Simulation summary

orthorhombic GeO4Sn [Cmmm], neutral vacant oxygen site (Va_O) (next to 2 Ge and 1 Sn), 24-atom supercell, elemental reference states
functional: LAK
remark: doubtful: it includes the strain energy of another functional's geometry
ΔE_f: 4.61 eV

trigonal CdTe [P3m1], neutral vacant cadmium site (Va_Cd), 36-atom host supercell, Cd-rich regime
functional: revPBE+D3(BJ)
remark: doubtful: it includes the strain energy of another functional's geometry
ΔE_f: 2.39 eV

Ag2S [Cmcm], neutral S-on-Ag antisite (3-fold site), under -1% of biaxial strain in the (001) plane, 24-atom cell, S-rich
functional: MACE-MPA-0 (machine-learned potential)
remark: doubtful: it relaxed to a cell whose proportions differ from the given one's by over 8%
ΔE_f: 1.19 eV

211 MAX phase AlCV2, neutral vacant aluminum site (Va_Al), 32-atom supercell, elemental reference states
functional: LDA
remark: doubtful: it includes the strain energy of another functional's geometry
ΔE_f: 3.23 eV

trigonal Cd5O6Zn [P-3m1], neutral zinc on the cadmium site (Zn_Cd) (site 2 of 3), 36-atom supercell, elemental reference states
functional: PBEsol
ΔE_f: -0.35 eV

β-N4Si3 [P63/m], neutral vacant nitrogen site (Va_N) (site 2 of 2), 28-atom host supercell, N-rich regime
functional: PBEsol
remark: doubtful
ΔE_f: 5.55 eV

rhombohedral As3Ca4In4Sb [R3m], neutral antimony on the calcium site (Sb_Ca) (site 1 of 2), 24-atom supercell, elemental reference states
functional: PBE
remark: doubtful: it includes the strain energy of another functional's geometry
ΔE_f: 2.48 eV

monoclinic CdMgO4Zn2 [Pm], neutral vacant magnesium site (Va_Mg), 32-atom supercell, elemental reference states
functional: PBEsol
ΔE_f: 7.90 eV